Sr3PdPt8 [R-3m] / r2SCAN meta-GGA / mean interband ε2 from 800 to 2500 nm 38
Y2Rh3Si [R-3m] / r2SCAN meta-GGA / mean interband ε2 from 800 to 2500 nm 35
TaNb14Al [P4/mmm] / r2SCAN meta-GGA / mean interband ε2 from 800 to 2500 nm 55
ZrZnGe [P4/nmm] / r2SCAN meta-GGA / mean interband ε2 from 800 to 2500 nm 32